Relaxed structures from a DFT study of the reaction Rh(C2H4)2(acac)* → Rh(C2H4)2* + acac* on Rh(211) precovered with 7.9 O per nm²

They can include metastable forms and reference structures, such as a clean host or a free molecule. Learned potentials proposed many of the starting structures, and made any amorphous part.

A slab (O14Rh120), relaxed in rev-vdW-DF2 with the first 60 atoms held:
134
Lattice="13.4753 0 0 -2.6951 13.2031 0 0 0 27.5" pbc="T T F"
Rh 6.738 0 6
Rh -0.27 1.32 6
Rh 6.199 2.641 6
Rh -0.808 3.961 6
Rh 5.66 5.281 6
Rh -1.347 6.601 6
Rh 5.121 7.922 6
Rh -1.887 9.242 6
Rh 4.582 10.562 6
Rh -2.426 11.883 6
Rh 2.156 0.44 6.778
Rh 8.624 1.76 6.778
Rh 1.617 3.081 6.778
Rh 8.085 4.401 6.778
Rh 1.078 5.721 6.778
Rh 7.546 7.042 6.778
Rh 0.539 8.362 6.778
Rh 7.007 9.682 6.778
Rh 0 11.002 6.778
Rh 6.468 12.323 6.778
Rh 11.05 0.88 7.556
Rh 4.043 2.2 7.556
Rh 10.511 3.521 7.556
Rh 3.504 4.841 7.556
Rh 9.972 6.161 7.556
Rh 2.965 7.482 7.556
Rh 9.433 8.802 7.556
Rh 2.426 10.122 7.556
Rh 8.894 11.443 7.556
Rh 1.887 12.763 7.556
Rh 0 0 8.334
Rh 6.468 1.32 8.334
Rh -0.539 2.641 8.334
Rh 5.929 3.961 8.334
Rh -1.078 5.281 8.334
Rh 5.39 6.601 8.334
Rh -1.617 7.922 8.334
Rh 4.851 9.242 8.334
Rh -2.156 10.562 8.334
Rh 4.312 11.883 8.334
Rh 8.894 0.44 9.112
Rh 1.887 1.76 9.112
Rh 8.355 3.081 9.112
Rh 1.347 4.401 9.112
Rh 7.816 5.721 9.112
Rh 0.808 7.042 9.112
Rh 7.277 8.362 9.112
Rh 0.27 9.682 9.112
Rh 6.738 11.002 9.112
Rh -0.269 12.323 9.112
Rh 4.312 0.88 9.89
Rh 10.78 2.2 9.89
Rh 3.773 3.521 9.89
Rh 10.241 4.841 9.89
Rh 3.234 6.161 9.89
Rh 9.702 7.482 9.89
Rh 2.695 8.802 9.89
Rh 9.163 10.122 9.89
Rh 2.156 11.443 9.89
Rh 8.624 12.763 9.89
Rh 13.185 1.344 10.64
Rh 6.199 2.621 10.611
Rh 12.111 6.623 10.639
Rh 5.118 7.896 10.648
Rh 4.027 13.166 10.634
Rh 12.646 3.993 10.663
Rh 5.656 5.244 10.673
Rh 11.576 9.281 10.65
Rh 4.577 10.527 10.681
Rh 11.022 11.904 10.687
Rh 2.111 0.462 11.41
Rh 8.613 1.727 11.403
Rh 1.605 3.105 11.383
Rh 8.062 4.366 11.431
Rh 7.548 7.022 11.384
Rh 0.53 8.381 11.376
Rh -0.026 11.01 11.443
Rh 6.461 12.295 11.377
Rh 1.044 5.729 11.456
Rh 6.98 9.654 11.487
Rh 4.026 2.227 12.148
Rh 10.52 3.506 12.142
Rh 11.023 0.864 12.189
Rh 3.497 4.846 12.167
Rh 9.954 6.149 12.183
Rh 2.943 7.48 12.182
Rh 9.432 8.786 12.172
Rh 2.421 10.135 12.161
Rh 8.864 11.424 12.168
Rh 1.866 12.773 12.168
Rh 6.503 1.239 12.896
Rh 12.911 2.754 12.992
Rh 5.42 6.462 12.998
Rh 11.832 8.036 12.96
Rh -2.149 10.672 13.045
Rh -0.017 0.117 13.077
Rh 5.989 3.794 13.086
Rh 12.359 5.389 13.081
Rh 4.856 9.095 13.068
Rh 4.27 11.814 13.064
Rh 8.864 0.329 13.717
Rh 8.398 2.936 13.73
Rh 0.791 7.164 13.738
Rh -0.261 12.507 13.718
Rh 1.926 1.849 13.773
Rh 1.331 4.597 13.85
Rh 7.882 5.569 13.76
Rh 7.318 8.251 13.806
Rh 0.251 9.878 13.914
Rh 6.667 10.841 13.875
Rh 4.424 1.012 14.439
Rh 2.1 11.676 14.511
Rh 10.916 1.971 14.621
O 0.568 2.93 14.625
Rh 3.786 3.696 14.62
Rh 10.255 4.577 14.633
Rh 3.307 6.451 14.631
Rh 9.915 7.221 14.627
O -0.587 8.241 14.623
Rh 2.647 9.038 14.631
Rh 8.578 12.573 14.584
O 6.512 6.587 14.656
Rh 9.317 9.992 14.655
O 5.299 12.079 14.724
O 12.507 0.8 14.836
O 5.42 2.727 14.839
O 11.484 6.015 14.858
O 4.312 8.143 14.865
O 11.059 10.671 14.952
O 9.447 3.004 15.416
O 2.514 4.882 15.448
O 8.566 8.345 15.404
O 7.836 11.076 15.501
O 1.418 10.184 15.567
